Calculated properties

compound	case	theory	Nb–F distance (bond broken in the reaction) [Å]	Mayer bond order of the Nb–F bond broken in the reaction	H–O distance (bond broken in the reaction) [Å]	Mayer bond order of the H–O bond broken in the reaction	Nb–O distance (bond formed in the reaction) [Å]	Nb–O Mayer BO (bond made in the reaction)
prereaction complex for gas-phase formation of Nb(CH3O)F4 and HF from NbF5 and CH3OH by protonolysis	singlet	ωB97X-D3(BJ)	1.88	0.88	0.97	0.94	2.26	0.32